Simulation summary

We ran HSE06 on iron digermanide (FeGe2) (P4/mmm) (spin-unpolarized) and found that its DOS near E_F (about ±0.4 eV) is 0.267 states/eV per atom.

We ran PBEsol on In4Sb3PS4 (Cm) (at the lattice parameters of In4As3PS4) and found that its DOS near E_F (about ±0.4 eV) is 0.236 states/eV per atom.

When KBaMo6Te6 (P-6) is calculated with r2SCAN, the DOS near E_F (about ±0.4 eV) is 0.271 states/eV per atom.

We ran PBEsol on Co3PtPdNi7 (Fmmm) and found that its DOS near E_F (about ±0.4 eV) is 1.366 states/eV per atom, its spin polarization around the Fermi energy is -68.95 % and its largest on-site spin moment is 1.830 μB.

We ran HSE06 on Sr3Au2Sn3Pb (P1) (Cm configuration, 33% heteroatomic pairs) and found that its DOS near E_F (about ±0.4 eV) is 0.335 states/eV per atom.

We ran PBEsol+U on NaLiCuF6 (P-31c) (remark: doubtful: the average over energy may be far from the value at the Fermi level itself, and can even change the other way) and found that its DOS near E_F (about ±0.4 eV) is 0.548 states/eV per atom.

We ran r2SCAN on Mg2Ge3ZnS6 (P2/m) (pressure: 3 GPa) and found that its DOS near E_F (about ±0.4 eV) is 0.042 states/eV per atom.

We ran r2SCAN on Ti4ZnRh (P4/nmm) (+0.75% strain applied along the [110] axis) and found that its DOS near E_F (about ±0.4 eV) is 0.649 states/eV per atom, its total energy per atom referenced to zero strain is 0.295 meV/atom and its uniaxial stress (+ tensile, − compressive) is 1.212 GPa.